First-principles data

1. FePt₂Zn [P4/mmm], +1.2% equibiaxial strain in (001): SOGGA (remark: doubtful) magnetocrystalline anisotropy (positive for an easy axis) -0.020 meV/atom, magnetocrystalline anisotropy per volume (positive for an easy axis) -0.235 MJ/m³
2. CdI2-type VTe₂, [0001] axis strained uniaxially by -0.5%: DFT (LDA) (remark: doubtful) magnetocrystalline anisotropy (positive for an easy axis) -0.122 meV/atom, magnetocrystalline anisotropy per volume (positive for an easy axis) -0.791 MJ/m³